First-principles data

Q: What does r2SCAN meta-GGA give for VAl3 (I4/mmm) (D022 structure, in shear on (010) along [100], other stresses relaxed)?
A: The modulus of rigidity at low strain is 150 GPa.

Q: What does r2SCAN meta-GGA give for indium arsenide (F-43m) (sheared along [100] on (001), cell otherwise free to relax)?
A: The modulus of rigidity at low strain is 38 GPa.

Q: What does r2SCAN meta-GGA give for niobium (Im-3m) (sheared along [1-10] on (110), cell otherwise free to relax)?
A: The modulus of rigidity at low strain is 60 GPa.

Q: What does r2SCAN meta-GGA give for gallium oxide (R-3c) (corundum structure, (0001)[-1100] shear, all other stress components relaxed)?
A: The modulus of rigidity at low strain is 86 GPa.

Task: estimate the r2SCAN meta-GGA result for Sn4Ni3 (C2/m) (Ni3Sn4-type structure, axes b < c < a, β = 105°, in shear on (010) along [001], other stresses relaxed).
Answer: modulus of rigidity at low strain 60 GPa

Q: What does r2SCAN meta-GGA give for ruthenium monosilicide (Pm-3m) (sheared along [001] on (110), cell otherwise free to relax)?
A: The modulus of rigidity at low strain is 75 GPa.